Computed values

1. ordered CsAu2As0.5P0.5 (Amm2): r2SCAN ΔE_mix vs. Cmcm CsAu2P and Cmcm CsAu2As 3.988 meV per atom